Computed values

We ran MACE-MPA-0 (machine-learned potential) on Cl2INa in No. 194 and found that its G_H is 3.87 GPa, its aggregate Young's modulus Y (VRH) is 10.50 GPa, its C11 is 11.91 GPa, its C12 is 3.85 GPa, its C13 is 11.37 GPa and its C33 is 71.26 GPa.

When Ba3La in No. 187 is calculated with SevenNet-0 (machine-learned potential), the G_H is 3.84 GPa, the aggregate Young's modulus Y (VRH) is 10.28 GPa, the C11 is 17.32 GPa, the C12 is 9.59 GPa, the C13 is 6.34 GPa and the C33 is 15.81 GPa.

When Ge2PdS4SeTe in No. 1 is calculated with rVV10, the G_H is 19.83 GPa, the aggregate Young's modulus Y (VRH) is 50.76 GPa and the Voigt-Reuss-Hill Poisson ratio ν_VRH is 0.280.

We ran DFT-PBEsol on O6PbRe2 in No. 162 (remark: doubtful) and found that its G_H is 36.06 GPa, its aggregate Young's modulus Y (VRH) is 96.29 GPa, its C11 is 199.5 GPa, its C12 is 122.1 GPa, its C13 is 70.69 GPa and its C33 is 84.09 GPa.

When CaGaIrSi in No. 160 is calculated with PET-OMAD-S (machine-learned potential), the G_H is 26.88 GPa, the aggregate Young's modulus Y (VRH) is 73.02 GPa, the C11 is 161.3 GPa, the C12 is 114.5 GPa, the C13 is 58.70 GPa and the C33 is 79.79 GPa.

We ran DFT (LDA) on As2Ca in No. 11 and found that its G_H is 27.78 GPa, its aggregate Young's modulus Y (VRH) is 71.10 GPa, its Voigt-Reuss-Hill Poisson ratio ν_VRH is 0.280, its v_L (polycrystal) is 4.281 km s⁻¹, its transverse wave speed c_T in a polycrystalline solid is 2.367 km s⁻¹ and its Debye temperature (elastic) is 283.7 K.

We ran PET-OMat-S (machine-learned potential) on CdPb2Se4Sn in No. 160 and found that its G_H is 16.23 GPa, its aggregate Young's modulus Y (VRH) is 43.70 GPa, its C11 is 65.57 GPa, its C12 is 39.09 GPa, its C13 is 37.39 GPa and its C33 is 67.92 GPa.

We ran SevenNet-l3i5 (machine-learned potential) on LiO6PbScSn in No. 146 and found that its G_H is 55.54 GPa, its aggregate Young's modulus Y (VRH) is 143.0 GPa, its C11 is 203.7 GPa, its C12 is 87.86 GPa, its C13 is 67.47 GPa and its C33 is 166.3 GPa.

When Al2Mn7 in No. 164 is calculated with PET-OMat-S (machine-learned potential), the G_H is 89.54 GPa, the aggregate Young's modulus Y (VRH) is 216.2 GPa, the C11 is 273.1 GPa, the C12 is 65.31 GPa, the C13 is 37.92 GPa and the C33 is 280.1 GPa.

When Zn5Zr in No. 65 is calculated with PET-MAD-S 1.6 (machine-learned potential), the G_H is 43.86 GPa, the aggregate Young's modulus Y (VRH) is 113.0 GPa, the Voigt-Reuss-Hill Poisson ratio ν_VRH is 0.289, the v_L (polycrystal) is 4.470 km s⁻¹, the transverse wave speed c_T in a polycrystalline solid is 2.436 km s⁻¹ and the Debye temperature (elastic) is 323.4 K.

When Ge3In4O14Si in No. 1 is calculated with DFT-PBEsol, the G_H is 51.28 GPa, the aggregate Young's modulus Y (VRH) is 135.8 GPa, the highest Gamma-point phonon wavenumber of the calculated cell is 1086 cm^-1, the Voigt-Reuss-Hill Poisson ratio ν_VRH is 0.324, the v_L (polycrystal) is 5.955 km s⁻¹ and the transverse wave speed c_T in a polycrystalline solid is 3.037 km s⁻¹.

When SrPdCl6 in R-3 is calculated with PET-MAD-S 1.6+D3(BJ) (machine-learned potential), the G_H is 11.92 GPa, the aggregate Young's modulus Y (VRH) is 31.47 GPa, the C11 is 45.90 GPa, the C12 is 19.21 GPa, the C13 is 20.99 GPa and the C33 is 48.20 GPa.

When CaPPt in No. 194 is calculated with PET-OMAD-S (machine-learned potential), the G_H is 44.21 GPa, the aggregate Young's modulus Y (VRH) is 114.8 GPa, the C11 is 219.1 GPa, the C12 is 124.7 GPa, the C13 is 40.04 GPa and the C33 is 104.6 GPa.

We ran DFT-PBEsol on In4As2PSb in I-4 and found that its G_H is 25.63 GPa, its aggregate Young's modulus Y (VRH) is 66.41 GPa, its C11 is 76.80 GPa, its C12 is 42.82 GPa, its C13 is 42.89 GPa and its C33 is 76.45 GPa.

When AgIrZn2 in I-4m2 is calculated with PET-OMat-S (machine-learned potential), the G_H is 22.48 GPa, the aggregate Young's modulus Y (VRH) is 63.96 GPa, the C11 is 156.1 GPa, the C12 is 144.0 GPa, the C13 is 119.1 GPa and the C33 is 161.9 GPa.

We ran SevenNet-0 (machine-learned potential) on AsLa2Te in No. 160 and found that its G_H is 21.07 GPa, its aggregate Young's modulus Y (VRH) is 55.48 GPa, its C11 is 70.98 GPa, its C12 is 36.13 GPa, its C13 is 38.96 GPa and its C33 is 85.16 GPa.

When Sr2SF2 in P-3m1 is calculated with DFT-PBEsol, the G_H is 33.76 GPa, the aggregate Young's modulus Y (VRH) is 85.74 GPa, the C11 is 99.55 GPa, the C12 is 37.81 GPa and the C13 is 43.88 GPa.

We ran PET-MAD-S 1.6 (machine-learned potential) on Al5AsP3Sb in No. 160 and found that its G_H is 39.70 GPa, its aggregate Young's modulus Y (VRH) is 100.2 GPa, its C11 is 126.7 GPa, its C12 is 43.72 GPa, its C13 is 36.12 GPa and its C33 is 147.6 GPa.

We ran PET-OMat-S (machine-learned potential) on AsSb3Se2Y6 in No. 5 and found that its G_H is 38.68 GPa, its aggregate Young's modulus Y (VRH) is 96.83 GPa, its highest Gamma-point phonon wavenumber of the calculated cell is 198.6 cm^-1, its mixing energy relative to Y3Sb2Se and Y3As2Se in the Immm structure is 8.653 meV atom⁻¹, its Voigt-Reuss-Hill Poisson ratio ν_VRH is 0.252 and its v_L (polycrystal) is 4.492 km s⁻¹.

We ran DFT-PBEsol on CdCu2GeS2Te2 in No. 42 and found that its G_H is 23.13 GPa, its aggregate Young's modulus Y (VRH) is 61.84 GPa, its Voigt-Reuss-Hill Poisson ratio ν_VRH is 0.337, its v_L (polycrystal) is 4.094 km s⁻¹, its transverse wave speed c_T in a polycrystalline solid is 2.030 km s⁻¹ and its Debye temperature (elastic) is 237.3 K.

We ran PET-OMat-S+D3(BJ) (machine-learned potential) on NaGeP in P3m1 and found that its G_H is 25.90 GPa, its aggregate Young's modulus Y (VRH) is 64.26 GPa, its C11 is 103.8 GPa, its C12 is 20.69 GPa, its C13 is 19.29 GPa and its C33 is 58.55 GPa.

We ran PET-OMat-S (machine-learned potential) on Al3Mg3RhSi2 in No. 189 and found that its G_H is 39.15 GPa, its aggregate Young's modulus Y (VRH) is 101.5 GPa, its C11 is 135.3 GPa, its C12 is 53.07 GPa, its C13 is 63.67 GPa and its C33 is 117.8 GPa.

When AgCd3Pt6 in No. 6 is calculated with PET-MAD-S 1.6 (machine-learned potential), the G_H is 46.99 GPa, the aggregate Young's modulus Y (VRH) is 128.2 GPa, the highest Gamma-point phonon wavenumber of the calculated cell is 206.5 cm^-1, the mixing energy relative to Pt3Ag2 and Pt3Cd2 in the R-3m structure is -6.237 meV atom⁻¹, the Voigt-Reuss-Hill Poisson ratio ν_VRH is 0.364 and the v_L (polycrystal) is 3.672 km s⁻¹.

When Mo2Nb in No. 129 is calculated with PET-MAD-S 1.6 (machine-learned potential), the G_H is 70.12 GPa, the aggregate Young's modulus Y (VRH) is 182.8 GPa, the C11 is 281.2 GPa, the C12 is 96.60 GPa, the C13 is 92.51 GPa and the C33 is 270.3 GPa.